{"compound": "rutile SnO2", "system": "Cr-for-Sn substitution (CrSn), charge 0, spin 1, about D2h symmetry, nucleus: Cr with 6 O at 1.93 to 1.96 Å, part of the defect and with the most spin", "method": "HSE06", "remark": "transition-metal guests' couplings missed their lab check; the orbital term is left out, and may be large", "weakest principal component of the chromium-53 hyperfine interaction [MHz]": 10.3, "⁵³Cr principal hyperfine coupling constant (intermediate in magnitude) [MHz]": 36.0, "⁵³Cr principal hyperfine coupling constant (largest in magnitude) [MHz]": 41.6, "core-polarisation term in a_iso(⁵³Cr) [MHz]": 59.7}